Calculated properties

With DD-PBE0 on HSE06 geometries, we obtain for the F_O-F_i associate in GaInO4Zn (space group P2/m, monoclinic) (Ga and Zn ordered in rows, charge +1, spin 1/2, on the O site with 2 Ga and 2 Zn at a mean 1.99 Å, about C1 symmetry, nucleus: In with 6 O at 2.16 to 2.23 Å, 5.15 Å from the atom with the most spin) (remark: the isotropic part lacks core polarization) an isotropic ¹¹⁵In hyperfine coupling a of -8.68 MHz and an axial ¹¹⁵In hyperfine coupling b (A∥ = a + 2b) of -0.19 MHz.

With DD-PBE0 on HSE06 geometries, we obtain for the O_i defect in bixbyite In2O3 (space group Ia-3, cubic) (charge +1, spin 1/2, about C1 symmetry, nucleus: In with 6 O at 2.08 to 2.26 Å, 2.18 Å from the atom with the most spin) (remark: the isotropic part lacks core polarization) an isotropic ¹¹⁵In hyperfine coupling a of -36.4 MHz and an axial ¹¹⁵In hyperfine coupling b (A∥ = a + 2b) of -0.99 MHz.